Calculated properties

LaVO4 [P21/c] by r2SCAN → formation energy from the elements -3.29 eV per atom
Au13Ga2 [P31m, No. 157] by r2SCAN → formation energy from the elements -0.03 eV per atom